| crystal | space group | system | theory | remark | WF [eV] |
|---|---|---|---|---|---|
| BaSrRhGe | R3m | (11-20) surface, 4.3 Å film | mBEEF | - | 2.62 |
| MgHfCuZn(110) slab | F-43m | d_slab = 6.7 Å | r²SCAN+SOC | - | 4.33 |
| alpha-nickel sulphide(10-10) slab | P6₃/mmc | d_slab = 8.8 Å | PBEsol | - | 5.37 |
| VSn2S2Se4 | Cm | sheet, 1 layer | rVV10 | doubtful | 5.69 |